Simulation summary

Within r2SCAN, a neutral Se-on-Pb antisite defect (site 1 of 2) in Pb6Se5Te (C2/m) (36-atom cell) is found to have a mean radial displacement of the defect's first coordination shell (positive outward) of 0.053 Å and a largest host-atom relaxation distance of 0.371 Å.

The (110) face of RbLiO (Pnma) (9.2 Å film) was studied in LDA (remark: doubtful: it includes the strain energy of another functional's geometry), where its surface energy equals 0.75 J/m².

Rb6Te5Se (P31m) was studied in r2SCAN, where its mean atomic volume equals 46.7 Å³/atom.

The (001) face of Nb2O2F3 (C2/c) (13.4 Å film) was studied in r2SCAN, where its surface energy equals 1.05 J/m².

A Cd-for-Al substitution in Ac2VAlO6 (Fm-3m) (1 in 4) was studied in PBEsol, where its ΔE_sub equals 6.20 eV.

Within HSE06, a neutral vacancy on the Sr sublattice in SrPdIn (P31m) (27-atom cell, from the pure elements) (remark: doubtful: it includes the strain energy of another functional's geometry) is found to have an energy of formation of 2.26 eV.

The (110) face of Mg4La2AuAg (Amm2) (8.0 Å film) was studied in r2SCAN, where its surface energy equals 1.13 J/m².

Within r2SCAN, the (100) face of TiPdNiAu (I-4m2) (7.7 Å film) is found to have a vacuum work function of 4.49 eV.